DFT results

## magnesium germanium diphosphide (MgGeP2) [I-42d], (110) face
r2SCAN+rVV10 results
ionization energy: 5.68 eV